Formula	Symmetry	Theory	Density of states within about 0.2 eV of the Fermi level [states/eV per atom]
tetragonal CuNiSn	P4/nmm	MS-B86bl	0.569